[HSE06@PBE] monoclinic Al5GaPSb2As3 (#6): theoretical E_g = 1.2 eV
[DFT (PBEsol)] spinel tricobalt tetrasulfide, P substitutional on S, 6.25% P-doped (remark: doubtful: the cells may differ in a second way, such as a distortion that only some of them made, so their differences needn't come from the stated change): mean density of states in a window of roughly ±0.4 eV centred on E_F = 0.613 states/eV per atom